Simulation summary

Compound	System	Theory	Remark	Result
amorphous InGaO_x (In/Ga = 1/2)	108 O atoms, defect-free, quenched sample 5	r2SCAN	not checked against measurements; a learned potential made the glass	mean initial-state O 1s binding-energy shift (of the 24 bonded to 3 Ga, relative to the mean of all) 0.09 eV; mean initial-state O 1s binding-energy shift (of the 3 bonded to 4 Ga, relative to the mean of all) 0.44 eV; mean initial-state O 1s binding-energy shift (of the 17 bonded to 2 In and 1 Ga, relative to the mean of all) -0.15 eV; mean initial-state O 1s binding-energy shift (of the 11 bonded to 2 In and 2 Ga, relative to the mean of all) 0.16 eV; mean initial-state O 1s binding-energy shift (of the 7 bonded to 3 In and 1 Ga, relative to the mean of all) 0.01 eV; mean initial-state O 1s binding-energy shift (of the 39 bonded to 1 In and 2 Ga, relative to the mean of all) -0.05 eV
amorphous GaZnO_x (Ga/Zn = 5/1)	17 O atoms (those within 4 Å of the defect) at an O vacancy holding one H (charge -1; as H on metal; the missing O was bonded to 2 Ga and 1 Zn; nearest metals Ga at 1.4 Å, Ga at 1.8 Å, Zn at 2.8 Å, Ga at 3.2 Å and Ga at 3.3 Å)	r2SCAN	not checked against measurements; a learned potential made the glass; metals trap two of the electrons; without the cell's charged background, about 0.2 eV higher per unit of positive charge	mean initial-state O 1s binding-energy shift (relative to the same atoms without the defect) -0.14 eV